Computed values

Crystal	Symmetry	Case	Theory	Remark	Result	expt.
Ba2Nb5O9	P4/mmm	tungsten at the niobium position (W_Nb) (5-fold site), substituted fraction x = 1/10	OFR2	doubtful	density of states within about 0.4 eV of the Fermi level 0.216 states/eV per atom	-
Y2Cu6Al	P-3m1	(10-10) facet, 13.9 Å thick film	SOGGA	doubtful	density of states within about 0.2 eV of the Fermi level 0.606 states/eV per atom	-
Cs2Li2HfSe4	C222	neutral oxygen interstitial (O_i), calculated in a cell of 36 atoms	DD-RSH-CAM	-	theoretical widest gap near the Fermi level 4.667 eV; theoretical gap between filled and empty levels 4.667 eV	-
K2LiRhH6	Fm-3m	-	PET-OMAD-S (machine-learned potential)	-	bulk modulus 27 GPa	-
TiTa2Si2	P4/mbm	-	r2SCAN meta-GGA	-	density of states within about 0.2 eV of the Fermi level 0.251 states/eV per atom	-
MnCo2Ga8	Cmmm	(110) facet, 12.8 Å thick film	HSE06 hybrid DFT	-	net moment 0.44 μB per atom	-
Si4CGe3	P3m1	-	HSE06 hybrid DFT	-	density of states within about 0.2 eV of the Fermi level 0.070 states/eV per atom	-
baddeleyite-type TiO2	P21/c	Mn substituting for Ti, 1 in 8	HSE06 hybrid DFT	-	theoretical widest gap near the Fermi level 3.122 eV; theoretical gap between filled and empty levels 3.122 eV; net spin moment of the cell 3 μB; largest spin moment on one atom 2.729 μB	undoped TiO2 (anatase, I41/amd): band gap 3.2 eV (bulk value)